Formula & System & Functional & Remark & Change in n-type Schottky barrier height (doped − undoped) [eV] \\
\hline
Bi segregated on the Si site at the C49-TiSi$_2$(010)/Si(001) contact interface & impurity sheet density 0.84×10¹⁴ cm⁻² & r²SCAN & an idealized interface; this method failed its lab check & 0.04 \\
C-for-Si substitution at the Al/Si interface, Al(001) on Si(001) & impurity sheet density 0.42×10¹⁴ cm⁻² & r²SCAN & an idealized interface; this method failed its lab check & 0.02 \\
S in place of P at the interface of TiN(001) on InP(001) & 1.43×10¹⁴ per cm² & r²SCAN & the Fermi level reaches a band edge; an idealized interface; this method failed its lab check on Si and Ge & 0.20 \\
Bi in place of Ge or Si at the interface of CoSi2(001) on Si0.5Ge0.5(001) & 0.81×10¹⁴ per cm² & r²SCAN & an idealized interface; this method failed its lab check & -0.02 \\
Se in place of Ge or Si at the interface of CoSi2(001) on Si0.5Ge0.5(001) & 1.62×10¹⁴ per cm² & HSE06 & a lone dopant may differ; an idealized interface; the same calculation in r2SCAN failed its lab check & 0.05 \\
Pt in place of Co at the interface of CoSi2(001) on Si0.5Ge0.5(001) & 1.62×10¹⁴ per cm² & r²SCAN & an idealized interface; this method failed its lab check & -0.12 \\
P in place of Si at the interface of Al(001) on Si(001) & 1.69×10¹⁴ per cm² & HSE06 & a lone dopant may differ; an idealized interface; the same calculation in r2SCAN failed its lab check & -0.15 \\
P substituting for Ge at the PdGe(001)/Ge(111) interface & impurity sheet density 1.2×10¹⁴ cm⁻² & HSE06 & a coarse k-mesh; an idealized interface; the same calculation in r2SCAN failed its lab check & 0.11 \\
TiN contact, (111) face, on the (0001) face of 4H-SiC, with boron on silicon sites at the interface & impurity sheet density 0.76×10¹⁴ cm⁻² & r²SCAN & the Fermi level reaches a band edge; an idealized interface; this method failed its lab check on Si and Ge & 0.27 \\
platinum contact on GaN, Pt(311)/GaN(10$\bar{1}$0), with tellurium on the nitrogen site at the interface & impurity sheet density 0.67×10¹⁴ cm⁻² & r²SCAN & an idealized interface; this method failed its lab check on Si and Ge & -0.12 \\
substitutional Sb on the Si site at the C54-TiSi$_2$(111)/Si(001) interface & impurity sheet density 1.12×10¹⁴ cm⁻² & r²SCAN & an idealized interface; this method failed its lab check & 0.00 \\
NiSi$_2$(110) contact to Si(110) with aluminum substituted for silicon at the interface & impurity sheet density 0.8×10¹⁴ cm⁻² & r²SCAN & an idealized interface; this method failed its lab check & -0.01 \\
Sn in place of Ge at the interface of NiGe(010) on Ge(001) & 0.78×10¹⁴ per cm² & r²SCAN & the Fermi level reaches a band edge; an idealized interface; this method failed its lab check & -0.01 \\
TiC contact, (111) face, on the (000$\bar{1}$) face of 4H-SiC, with arsenic on silicon sites at the interface & impurity sheet density 3.05×10¹⁴ cm⁻² & r²SCAN & a nearly equal site gives another shift; the Fermi level reaches a band edge; an idealized interface; this method failed its lab check on Si and Ge & -0.72 \\
Al in place of Si at the interface of Er3Si5(0001) on Si(111) & 0.65×10¹⁴ per cm² & r²SCAN & an idealized interface; this method failed its lab check & 0.11 \\
substitutional Pt on the Co site at the CoSi$_2$(111)/Si(111) interface, type B orientation & impurity sheet density 0.65×10¹⁴ cm⁻² & r²SCAN & an idealized interface; this method failed its lab check & -0.04 \\
In substituting for Si at the NiSi(100)/Si(111) interface & impurity sheet density 1.3×10¹⁴ cm⁻² & HSE06 & an idealized interface; the same calculation in r2SCAN failed its lab check & 0.02 \\
Zr in place of Co at the interface of CoSi2(001) on Si(001), sevenfold & 1.69×10¹⁴ per cm² & r²SCAN & another sort of site lies lower; a lone dopant may differ; an idealized interface; this method failed its lab check & -0.28 \\
H as an interstitial at the interface of PtSi(110) on Si0.5Ge0.5(111) & 0.63×10¹⁴ per cm² & r²SCAN & another sort of site lies lower; the Fermi level reaches a band edge; an idealized interface; this method failed its lab check & 0.00 \\
interstitial H at the Mo(110)/4H-SiC(0001) interface & impurity sheet density 1.22×10¹⁴ cm⁻² & HSE06 & a lone dopant may differ; an idealized interface; the same calculation in r2SCAN failed its lab check on Si and Ge & 0.01 \\
P substituting for Ge at the NiGe(101)/Ge(111) interface & impurity sheet density 0.9×10¹⁴ cm⁻² & r²SCAN & an idealized interface; this method failed its lab check & 0.02 \\
Bi substituting for Si at the Ti$_5$Si$_3$(10$\bar{1}$1)/Si(001) interface & impurity sheet density 1.69×10¹⁴ cm⁻² & HSE06 & another sort of site lies lower; a lone dopant may differ; an idealized interface; the same calculation in r2SCAN failed its lab check & 0.07 \\
Ga segregated on the Si site at the C49-TiSi$_2$(010)/Si(001) contact interface & impurity sheet density 1.69×10¹⁴ cm⁻² & r²SCAN & a nearly equal site gives another shift; an idealized interface; this method failed its lab check & 0.17 \\
NiAl(001) film on GaAs(001) substrate, Te on the As site at the interface & impurity sheet density 0.78×10¹⁴ cm⁻² & r²SCAN & an idealized interface; this method failed its lab check on Si and Ge & -0.12 \\